1. Sn3S (space group Pmm2), +2% biaxial strain parallel to (001): HSE (remark: doubtful: the k-mesh, or the interpolation on it, may be too coarse) mean density of states in a window of roughly ±0.2 eV centred on E_F 0.294 states/eV per atom, Fermi-surface average of v_F 9.744 10⁵ m/s
2. Pd3Ga2 (space group P-3m1): GGA-PBEsol E_f -0.54 eV per atom